First-principles data

Y7SbS5 (space group Cmcm) / r2SCAN+rVV10 / bulk modulus 91 GPa
Mo11 Rh1 Si24 (011) (space group P1) / r2SCAN meta-GGA / surface energy 1.7 J/m²
Cu1 Ge1 Sc1 (space group P-62m) / r2SCAN+rVV10 / density 6.29 g/cm³ / energy above competing phases -63 meV/atom / cohesive energy 4.86 eV/atom / states at Fermi level 0.15 per eV per atom
C4 Hf1 Ta2 U1 (01-18) (space group R3m) / r2SCAN meta-GGA / adsorption energy of H by r2SCAN -0.53 eV
lakargiite (calcium zirconate) / the study of doping limits (r2SCAN, against HSE06's band edges) / n-type doping limit below the conduction-band bottom 0.23 eV / p-type doping limit above the valence-band top 1.75 eV / lower doping limit 0.23 eV
BaCaTi2O6 (space group P4/mmm) / HSE06 with spin-orbit coupling where it matters, over all directions / electron effective mass 0.70 electron masses
B3 zinc oxide / DD-r2SCANH with spin-orbit coupling / excess of the least direct gap over the band gap by DD-r2SCANH 0.00 eV
Ca1 Sr1 Zn1 (space group P4/nmm) / r2SCAN meta-GGA / magnetic moment 0.0 μB per atom
molybdenum monoboride (001) (space group I4₁/amd) / the study of adsorption in HSE06+D4 (starting from r2SCAN's structures) / adsorption energy of H by HSE06+D4 -0.411 eV
Ce1 N2 Sr1 (space group R-3m) / r2SCAN meta-GGA / density 6.19 g/cm³ / energy above competing phases -115 meV/atom / cohesive energy 5.24 eV/atom
LiScSi2O6 (space group C2/c), neutral O vacancy, O-rich / r2SCAN meta-GGA / formation energy 5.9 eV
Mg4MnO5 (space group Immm) / HSE06 hybrid DFT / formation energy -2.6 eV per atom